Computed values

DFT (r2SCAN) run on Cu [#225], periodically ordered alloy containing 1 Zr_Cu per 16 Cu lattice sites, Cu15Zr, no net charge, symmetry Fmmm, stretched along [110], other stresses zero finished: volume change (at 1% tensile strain) = 0.4 %, volume change (at 2.5% tensile strain) = 0.7 %, volume change (at 3.8% tensile strain) = 0.9 %, volume change (at 4.4% tensile strain) = 1.0 %, volume change (at 5% tensile strain) = 1.1 %, volume change (at 6.2% tensile strain) = 1.1 %